First-principles data

According to r2SCAN+rVV10, Ag₂CdGa₁₂Te₂₀ [R3] has a crystallographic density Dx of 5.65 g/cm3, a formation energy with respect to competing phases of 37 meV per atom and an E_coh per atom of 3.03 eV per atom.
At the r2SCAN level, Ca2Ir2Ge [Immm] shows a crystallographic density Dx of 8.75 g/cm3, an E_coh per atom of 5.10 eV per atom and a density of states at the Fermi level of 0.54 per eV per atom.
At the r2SCAN level, YHf₃O₃N₃ [R-3] shows a crystallographic density Dx of 8.94 g/cm3, a formation energy with respect to competing phases of 65 meV per atom and an E_coh per atom of 7.37 eV per atom.
At the r2SCAN+rVV10 level, SiPF7 [R3m] shows a crystallographic density Dx of 2.21 g/cm3, a formation energy with respect to competing phases of 26 meV per atom and an E_coh per atom of 4.61 eV per atom.
At the r2SCAN level, V₂O [P4₂/mnm] shows a crystallographic density Dx of 5.82 g/cm3, a formation energy with respect to competing phases of 167 meV per atom, an E_coh per atom of 5.43 eV per atom and a density of states at the Fermi level of 0.27 per eV per atom.
Measurements on VO(SO4) (P4/n) find a density of 3.36 g/cm³ (α, powder, X-ray density). According to r2SCAN+U, α-vanadyl sulfate has a crystallographic density Dx of 3.50 g/cm3.
At the r2SCAN level, Sr₂La₂CdZnTl₂ [P-4m2] shows a crystallographic density Dx of 6.96 g/cm3, a formation energy with respect to competing phases of 24 meV per atom, an E_coh per atom of 2.70 eV per atom and a density of states at the Fermi level of 0.42 per eV per atom.
According to r2SCAN, Al₂BiSb₂ [P3m1] has a crystallographic density Dx of 5.43 g/cm3, a formation energy with respect to competing phases of 25 meV per atom, an E_coh per atom of 3.10 eV per atom and a density of states at the Fermi level of 0.10 per eV per atom.
At the r2SCAN+rVV10 level, As₂SeS₂ [Pnma] shows a crystallographic density Dx of 3.61 g/cm3, a formation energy with respect to competing phases of 26 meV per atom and an E_coh per atom of 3.14 eV per atom.
At the r2SCAN+rVV10 level, Zn₂BeTe₃ [Cmc2₁] shows a crystallographic density Dx of 5.55 g/cm3, a formation energy with respect to competing phases of 9 meV per atom and an E_coh per atom of 2.96 eV per atom.
Experimentally, GaSbO4 (tetragonal, P42/mnm) has a density of 6.54 g/cm³ (powder, experimental density). At the r2SCAN level, GaSbO4 [P21/c] shows a crystallographic density Dx of 6.54 g/cm3, a formation energy with respect to competing phases of -100 meV per atom and an E_coh per atom of 4.59 eV per atom.
At the r2SCAN+rVV10 level, PbSn3Ge2Te6 [P3m1] shows a crystallographic density Dx of 6.67 g/cm3, a formation energy with respect to competing phases of 27 meV per atom and an E_coh per atom of 3.27 eV per atom.
According to r2SCAN, CaAl2C2 [P-3m1] has a crystallographic density Dx of 3.03 g/cm3, a formation energy with respect to competing phases of -90 meV per atom and an E_coh per atom of 5.26 eV per atom.
According to r2SCAN, Y2ZrBeB5 [P-6m2] has a crystallographic density Dx of 5.09 g/cm3, a formation energy with respect to competing phases of 115 meV per atom and a density of states at the Fermi level of 0.32 per eV per atom.
According to r2SCAN, ZrW2N4 [Pbcn] (no spin) has a crystallographic density Dx of 10.75 g/cm3 and an E_coh per atom of 6.95 eV per atom.
At the r2SCAN level, Ti₆GaSbH₂ [P4/mmm] shows a crystallographic density Dx of 5.81 g/cm3, an E_coh per atom of 4.30 eV per atom and a density of states at the Fermi level of 0.719 per eV per atom.